{"formula": "ZnPd4CaSb2", "sg": "R-3m", "xc": "r2SCAN meta-GGA", "quadrupole coupling size (Zn) [MHz]": 2.36, "highest NQR line (Zn) [MHz]": 0.709, "field gradient Vzz (Sb) [×10²¹ V/m²]": 3.41, "field gradient's asymmetry (Sb)": 0.00, "quadrupole coupling size (Sb) [MHz]": 44.8, "highest NQR line (Sb) [MHz]": 13.4}
{"formula": "SnLiCsBr6", "sg": "P312", "xc": "r2SCAN+rVV10", "quadrupole coupling size (Li) [MHz]": 0.0071, "highest NQR line (Li) [MHz]": 0.0035, "field gradient Vzz (Sn) [×10²¹ V/m²]": -0.41, "field gradient's asymmetry (Sn)": 0.00, "field gradient Vzz (Br) [×10²¹ V/m²]": 37.7, "field gradient's asymmetry (Br)": 0.19}
{"formula": "AlIrHf", "sg": "Cmcm", "xc": "r2SCAN meta-GGA", "quadrupole coupling size (Al) [MHz]": 11.8, "highest NQR line (Al) [MHz]": 3.42}
{"formula": "C15H13BrO5S", "sg": "P-1", "xc": "r2SCAN+rVV10", "quadrupole coupling size (Br) [MHz]": 569, "highest NQR line (Br) [MHz]": 285}
{"formula": "Pd5HfAs", "sg": "P4/mmm", "xc": "r2SCAN meta-GGA", "quadrupole coupling size (As) [MHz]": 51.1, "highest NQR line (As) [MHz]": 25.5}
{"formula": "MgPd2Bi", "sg": "P4/mmm", "xc": "r2SCAN meta-GGA", "quadrupole coupling size (Pd) [MHz]": 44.3, "highest NQR line (Pd) [MHz]": 13.3, "field gradient Vzz (Bi) [×10²¹ V/m²]": -14.4, "field gradient's asymmetry (Bi)": 0.00, "quadrupole coupling size (Bi) [MHz]": 147, "highest NQR line (Bi) [MHz]": 24.4}
{"formula": "BiCaBa2O6", "sg": "R-3", "xc": "r2SCAN meta-GGA", "quadrupole coupling size (Ca) [MHz]": 0.749, "highest NQR line (Ca) [MHz]": 0.160, "field gradient Vzz (Bi) [×10²¹ V/m²]": 1.65, "field gradient's asymmetry (Bi)": 0.00, "quadrupole coupling size (Bi) [MHz]": 16.8, "highest NQR line (Bi) [MHz]": 2.80}
{"formula": "YbNiIn2", "sg": "Cmcm", "xc": "r2SCAN meta-GGA", "quadrupole coupling size (In) [MHz]": 165, "highest NQR line (In) [MHz]": 27.2}
{"formula": "In2NiEu", "sg": "Cmcm", "xc": "r2SCAN meta-GGA", "quadrupole coupling size (Ni) [MHz]": 9.55, "highest NQR line (Ni) [MHz]": 5.06, "field gradient Vzz (In) [×10²¹ V/m²]": 9.00, "field gradient's asymmetry (In)": 0.29, "quadrupole coupling size (In) [MHz]": 168, "highest NQR line (In) [MHz]": 27.8}
{"formula": "ordered Hf0.5Zr0.5O2", "sg": "I41/a", "xc": "r2SCAN meta-GGA", "quadrupole coupling size (Zr) [MHz]": 26.0, "highest NQR line (Zr) [MHz]": 7.80, "field gradient Vzz (O) [×10²¹ V/m²]": 0.86, "field gradient's asymmetry (O)": 0.15, "quadrupole coupling size (O) [MHz]": 0.534, "highest NQR line (O) [MHz]": 0.160}
{"formula": "OsNiLa", "sg": "Imma", "xc": "r2SCAN meta-GGA", "quadrupole coupling size (Ni) [MHz]": 15.9, "highest NQR line (Ni) [MHz]": 8.15}
{"formula": "Ag6Pd3La2", "sg": "P-62m", "xc": "r2SCAN meta-GGA", "quadrupole coupling size (Pd) [MHz]": 191, "highest NQR line (Pd) [MHz]": 55.9}
{"formula": "C14H18Cl2N2O2", "sg": "P-1", "xc": "r2SCAN+rVV10", "quadrupole coupling size (N) [MHz]": 3.46, "highest NQR line (N) [MHz]": 2.91, "field gradient Vzz (Cl) [×10²¹ V/m²]": 33.5, "field gradient's asymmetry (Cl)": 0.03, "quadrupole coupling size (Cl) [MHz]": 66.1, "highest NQR line (Cl) [MHz]": 33.0}
{"formula": "Cu2RbIBr2", "sg": "P21/m", "xc": "r2SCAN+rVV10", "quadrupole coupling size (Cu) [MHz]": 11.2, "highest NQR line (Cu) [MHz]": 6.07, "field gradient Vzz (I) [×10²¹ V/m²]": 28.3, "field gradient's asymmetry (I)": 0.42, "quadrupole coupling size (I) [MHz]": 472, "highest NQR line (I) [MHz]": 137}
{"formula": "BeMgTe2", "sg": "Pmn21", "xc": "r2SCAN+rVV10", "quadrupole coupling size (Be) [MHz]": 0.080, "highest NQR line (Be) [MHz]": 0.040}
{"formula": "Cu3Lu2CsSe5", "sg": "Cmcm", "xc": "r2SCAN meta-GGA", "quadrupole coupling size (Lu) [MHz]": 501, "highest NQR line (Lu) [MHz]": 105}
{"formula": "Zn3Pd2Ca", "sg": "Cmcm", "xc": "r2SCAN meta-GGA", "quadrupole coupling size (Pd) [MHz]": 149, "highest NQR line (Pd) [MHz]": 44.1}
{"formula": "Ga2InTi6", "sg": "P42/mnm", "xc": "r2SCAN meta-GGA", "quadrupole coupling size (Ga) [MHz]": 11.3, "highest NQR line (Ga) [MHz]": 5.93}
{"formula": "Au3MgCa2Ge4", "sg": "P-4m2", "xc": "r2SCAN meta-GGA", "quadrupole coupling size (Mg) [MHz]": 3.66, "highest NQR line (Mg) [MHz]": 1.10}
{"formula": "CuLaGe3", "sg": "Cmmm", "xc": "r2SCAN meta-GGA", "quadrupole coupling size (Cu) [MHz]": 5.84, "highest NQR line (Cu) [MHz]": 2.92}
{"formula": "Ga2CuNiSr2", "sg": "Ibam", "xc": "r2SCAN meta-GGA", "quadrupole coupling size (Ni) [MHz]": 3.04, "highest NQR line (Ni) [MHz]": 1.52, "field gradient Vzz (Cu) [×10²¹ V/m²]": 2.71, "field gradient's asymmetry (Cu)": 0.14, "quadrupole coupling size (Cu) [MHz]": 14.4, "highest NQR line (Cu) [MHz]": 7.24}
{"formula": "In3Gd", "sg": "Pm-3m", "xc": "r2SCAN meta-GGA", "quadrupole coupling size (In) [MHz]": 221, "highest NQR line (In) [MHz]": 36.9}
{"formula": "GaSrF5", "sg": "P212121", "xc": "r2SCAN meta-GGA", "quadrupole coupling size (Ga) [MHz]": 20.9, "highest NQR line (Ga) [MHz]": 10.5}
{"formula": "NiCoFe6", "sg": "R-3m", "xc": "r2SCAN meta-GGA", "quadrupole coupling size (Ni) [MHz]": 0.970, "highest NQR line (Ni) [MHz]": 0.485}